DFT results

With rev-vdW-DF2, we obtain for Co_4 adsorbed on F-covered α-cristobalite SiO2(101) (4.9 F/nm²) (lowest form found, unreacted with the surface) (remark: the same calculation in r2SCAN+rVV10 missed its lab check; rests on an intact structure that is metastable against reacting with the surface; a cluster changed between flat and heaped in this method; the flat form isn't level) an E_b/n relative to isolated adatoms (positive = attractive) of 2.21 eV, an E_detach (one atom to an isolated adatom) of 3.01 eV, an E_f/atom, referenced to the bulk metal of 2.81 eV, a cohesive energy per atom of the adsorbed cluster, including its bonding to the surface, vs. free atoms (positive = bound) of 2.36 eV and a dissociation energy into adsorbed 2-atom and 2-atom clusters of 3.07 eV. Calculations on Ti_5/h-BN monolayer (lowest form found, unreacted with the surface) with r2SCAN+rVV10 (remark: this method missed its lab check) yield an E_b/n relative to isolated adatoms (positive = attractive) of 1.75 eV, an E_detach (one atom to an isolated adatom) of 2.50 eV, an E_f/atom, referenced to the bulk metal of 2.30 eV, a cohesive energy per atom of the adsorbed cluster, including its bonding to the surface, vs. free atoms (positive = bound) of 2.58 eV and a dissociation energy into adsorbed 3-atom and 2-atom clusters of 3.47 eV. Calculations on a 2-atom Ta cluster on Si(111), with one CH3 on each top Si atom (lowest form found, unreacted with the surface) with rev-vdW-DF2 (remark: the same calculation in r2SCAN+rVV10 missed its lab check; may include a change of the surface itself; rests on an intact structure that is metastable against reacting with the surface; a lower structure may have been missed) yield an E_b/n relative to isolated adatoms (positive = attractive) of 2.52 eV and an E_detach (one atom to an isolated adatom) of 5.04 eV. Calculations on a 6-atom Cu cluster on monolayer MoTe2 (lowest form found, unreacted with the surface) with rev-vdW-DF2 (remark: the same calculation in r2SCAN+rVV10 missed its lab check) yield an E_b/n relative to isolated adatoms (positive = attractive) of 0.97 eV, an E_detach (one atom to an isolated adatom) of 1.73 eV, an E_f/atom, referenced to the bulk metal of 1.28 eV, a cohesive energy per atom of the adsorbed cluster, including its bonding to the surface, vs. free atoms (positive = bound) of 2.32 eV, a dissociation energy into adsorbed 4-atom and 2-atom clusters of 2.15 eV and a dissociation energy into adsorbed 3-atom and 3-atom clusters of 2.31 eV. With PBEsol, we obtain for a 2-atom Sn cluster on TiN(111) terminated by a complete NH layer at the positions of the next N layer (lowest form found, unreacted with the surface) (remark: the same calculation in r2SCAN+rVV10 missed its lab check; an idealized termination) an E_b/n relative to isolated adatoms (positive = attractive) of -0.27 eV and an E_detach (one atom to an isolated adatom) of -0.55 eV. With RPBE, we obtain for a 5-atom Bi cluster on bare cubic TaN(100), distorted (lowest form found, unreacted with the surface) (remark: the same calculation in r2SCAN+rVV10 missed its lab check; a larger cell may hold a lower, longer shape; a soft, vacancy-free slab, unlike the real crystal) an E_b/n relative to isolated adatoms (positive = attractive) of 0.41 eV, an E_detach (one atom to an isolated adatom) of 0.15 eV, a cohesive energy per atom of the adsorbed cluster, including its bonding to the surface, vs. free atoms (positive = bound) of 2.48 eV and a dissociation energy into adsorbed 3-atom and 2-atom clusters of 0.07 eV. Calculations on Mo2 cluster adsorbed on monolayer WSe2 (lowest form found, unreacted with the surface) with r2SCAN+rVV10 (remark: this method missed its lab check; rests on an intact structure that is metastable against reacting with the surface) yield an E_b/n relative to isolated adatoms (positive = attractive) of 1.12 eV, an E_detach (one atom to an isolated adatom) of 2.23 eV, an E_f/atom, referenced to the bulk metal of 4.15 eV and a cohesive energy per atom of the adsorbed cluster, including its bonding to the surface, vs. free atoms (positive = bound) of 1.84 eV. With RPBE, we obtain for Mg2 cluster on Cu(111) (lowest form found, unreacted with the surface) (remark: the same calculation in r2SCAN+rVV10 missed its lab check) an E_b/n relative to isolated adatoms (positive = attractive) of -0.05 eV, an E_detach (one atom to an isolated adatom) of -0.10 eV, an E_f/atom, referenced to the bulk metal of 0.04 eV and a cohesive energy per atom of the adsorbed cluster, including its bonding to the surface, vs. free atoms (positive = bound) of 1.30 eV. With r2SCAN+rVV10, we obtain for Ir_3 on Ru(0001)-(2×2)-O (0.25 ML, hcp sites) (lowest form found, including any reaction with the surface) (remark: this method missed its lab check; it reacts with the surface, and a lower structure may well be missing; the slab's magnetism may be an artefact) an E_b/n relative to isolated adatoms (positive = attractive) of 1.17 eV, an E_f/atom, referenced to the bulk metal of 1.47 eV and a cohesive energy per atom of the adsorbed cluster, including its bonding to the surface, vs. free atoms (positive = bound) of 6.11 eV. With PBEsol, we obtain for a 2-atom Cu cluster on Mo(110) (lowest form found, unreacted with the surface) (remark: the same calculation in r2SCAN+rVV10 missed its lab check) an E_b/n relative to isolated adatoms (positive = attractive) of 0.14 eV, an E_detach (one atom to an isolated adatom) of 0.27 eV, an E_f/atom, referenced to the bulk metal of 0.20 eV and a cohesive energy per atom of the adsorbed cluster, including its bonding to the surface, vs. free atoms (positive = bound) of 3.88 eV. With RPBE, we obtain for Cu3 cluster on Co(0001) (lowest form found, unreacted with the surface) (remark: the same calculation in r2SCAN+rVV10 missed its lab check) an E_b/n relative to isolated adatoms (positive = attractive) of 0.17 eV, an E_detach (one atom to an isolated adatom) of 0.35 eV, an E_f/atom, referenced to the bulk metal of 0.35 eV and a cohesive energy per atom of the adsorbed cluster, including its bonding to the surface, vs. free atoms (positive = bound) of 2.69 eV. With r2SCAN+rVV10, we obtain for a 6-atom Ru cluster on bare ZrN(100) (lowest form found, unreacted with the surface) (remark: this method missed its lab check) an E_b/n relative to isolated adatoms (positive = attractive) of 0.67 eV, an E_detach (one atom to an isolated adatom) of 0.47 eV, an E_f/atom, referenced to the bulk metal of 1.47 eV, a cohesive energy per atom of the adsorbed cluster, including its bonding to the surface, vs. free atoms (positive = bound) of 5.20 eV, a dissociation energy into adsorbed 4-atom and 2-atom clusters of 1.42 eV and a dissociation energy into adsorbed 3-atom and 3-atom clusters of 1.21 eV. With RPBE, we obtain for Ir2 cluster on Al(111) (lowest form found, including any reaction with the surface) (remark: the same calculation in r2SCAN+rVV10 missed its lab check; it reacts with the surface, and a lower structure may well be missing) an E_b/n relative to isolated adatoms (positive = attractive) of 0.28 eV, an E_f/atom, referenced to the bulk metal of 0.01 eV and a cohesive energy per atom of the adsorbed cluster, including its bonding to the surface, vs. free atoms (positive = bound) of 6.52 eV. Calculations on a 3-atom cobalt cluster on the bare (0001) face of β-Si3N4 (lowest form found, unreacted with the surface) with r2SCAN+rVV10 (remark: this method missed its lab check; a much lower form may have been missed; the surface is metastable, as it has a lower form) yield an E_b/n relative to isolated adatoms (positive = attractive) of -0.05 eV, an E_detach (one atom to an isolated adatom) of 0.26 eV and a cohesive energy per atom of the adsorbed cluster, including its bonding to the surface, vs. free atoms (positive = bound) of 4.55 eV. With rev-vdW-DF2, we obtain for a 3-atom Ru cluster on chlorinated monoclinic HfO2(-111), with 2.3 terminal Cl and 6.9 bridging Cl per nm² (lowest form found, including any reaction with the surface) (remark: the same calculation in r2SCAN+rVV10 missed its lab check; may include a change of the surface itself; it reacts with the surface, and a lower structure may well be missing) an E_b/n relative to isolated adatoms (positive = attractive) of 0.55 eV, an E_f/atom, referenced to the bulk metal of 2.48 eV and a cohesive energy per atom of the adsorbed cluster, including its bonding to the surface, vs. free atoms (positive = bound) of 4.68 eV. With RPBE, we obtain for a 3-atom Ni cluster on Rh(111) (lowest form found, unreacted with the surface) (remark: the same calculation in r2SCAN+rVV10 missed its lab check) an E_b/n relative to isolated adatoms (positive = attractive) of 0.30 eV, an E_detach (one atom to an isolated adatom) of 0.61 eV, an E_f/atom, referenced to the bulk metal of 0.64 eV and a cohesive energy per atom of the adsorbed cluster, including its bonding to the surface, vs. free atoms (positive = bound) of 3.50 eV.